DFT results

| formula | space group | case | theory | remark | highest optical phonon frequency at Γ [cm-1] |
|---|---|---|---|---|---|
| PCl<sub>3</sub> (phosphorus trichloride) | #173 | - | DFT (LDA) | without LO-TO splitting | 492 |
| Cs<sub>2</sub>CaCd<sub>2</sub>S<sub>4</sub> | #12 | +2.4% uniaxial strain along [100], other dimensions held | DFT-PBEsol | without LO-TO splitting | 287 |
| BaInBi | #156 | - | PET-MAD-S 1.6 (machine-learned potential) | without LO-TO splitting | 117 |
| K<sub>2</sub>Tl<sub>3</sub>InCl<sub>6</sub> | #5 | on the lattice of K2Tl3InBr6 | DFT-PBEsol | without LO-TO splitting | 129 |
| Fe2Ni3 | I4/mmm | - | MACE-MPA-0 (machine-learned potential) | without LO-TO splitting | 249 |
| Na<sub>2</sub>HgSnCl<sub>6</sub> | #146 | - | DFT (r2SCAN) | without LO-TO splitting | 233 |
| CdHg3Te4 | Amm2 | - | Stillinger-Weber (force field) | without LO-TO splitting | 192 |
| ordered Sn<sub>0.5</sub>Ge<sub>0.5</sub>S<sub>0.5</sub>Te<sub>0.5</sub> | #160 | - | MACE-MPA-0 (machine-learned potential) | without LO-TO splitting | 199 |
| Ca<sub>3</sub>Mg | #221 | - | HISS | without LO-TO splitting | 187 |
| Sc<sub>2</sub>PdAl<sub>6</sub> | #164 | - | DFT-PBEsol | without LO-TO splitting | 381 |
| V<sub>2</sub>W<sub>3</sub>CN<sub>4</sub> | #156 | - | PET-OMat-S (machine-learned potential) | without LO-TO splitting | 673 |
| V<sub>2</sub>Cu<sub>3</sub> | #139 | on the lattice of V2Co3 | DFT-PBEsol | without LO-TO splitting | 327 |